Computed values

[r2SCAN+rVV10] KBaBiCl6 (P31c): magnetization M = 0.00 μ_B/atom
[r2SCAN] Y2Tc3Os (R-3m): calculated E_gap = 0.00 eV
[r2SCAN] TlCdVO4 (P1): cell volume per atom = 18.2 Å³ per atom
[an independent-particle absorption spectrum (r2SCAN+U, shifted to HSE06's gap)] LaCrO4 (P6222), gap: HSE06, wavelength: 589, thickness: 500: calculated energy of the absorption threshold above the fundamental gap = 0.33 eV, variation of the optical absorption onset with polarisation = 0.05 eV, α at λ = 589 nm = 0.00 per μm, maximum theoretical power conversion efficiency (PCE) of a solar absorber layer 500 nm thick = 9.0 %, real refractive index (589 nm) = 2.04, optical birefringence at 589 nm = 0.197
[r2SCAN] PaP2 (P4/nmm): ΔHf = -1.16 eV/atom
[r2SCAN+U] CrRuO4 (Cmmm): largest atomic magnetic moment = 2.11 μ_B, magnetization = 0.03 T, unsigned degree of spin polarisation at EF = 57 %
[r2SCAN+rVV10 with independent particles and HSE06's gap, at long wavelengths] AgBi2O2I3 (P4/nmm), gap: HSE06, wavelength: 589, thickness: 500: independent-particle refractive index in the long-wavelength limit = 2.58, IPA birefringence Δn(0) in the static limit = 0.119
[r2SCAN] LiCo3Rh4 (P-6m2): magnetization M = 1.11 μ_B/atom
[r2SCAN] Fe3Al2Si4 (Cmcm): magnetization M = 0.00 μ_B/atom
[r2SCAN+U] SrCrO3 (P1): largest atomic magnetic moment = 1.64 μ_B, magnetization = 0.00 T, magnetic energy difference ΔE = E_other − EFM (lowest-energy other order) = -11 meV per magnetic atom; vs expt.: SrCrO3 (tetragonal perovskite, P4/mmm): ordered moment = 0.8 μB (for Cr, minority tetragonal phase)
[PBEsol] LuCuTe2 (P3m1), compare: mixture: band gap calculated with the PBEsol functional = 0.44 eV
[r2SCAN+rVV10] KNa2TlBr4 (Imma): cell volume per atom = 31.2 Å³ per atom
[PBE] Y4Cu7Be2Si7 (P4mm): volumetric mass density = 5.45 g cm⁻³, E_compound − E_competing phases = 37 meV per atom, cohesive energy = 4.57 eV/atom, D(EF) = 0.30 per eV per atom
[r2SCAN+rVV10] ordered Rb0.8Li0.2Cl (I4/m): calculated direct band gap = 5.31 eV
[r2SCAN] RhVO4 (P-1): cell volume per atom = 9.9 Å³ per atom
[r2SCAN] Lu2CoTcO6 (P2_1/m): magnetization M = 0.00 μ_B/atom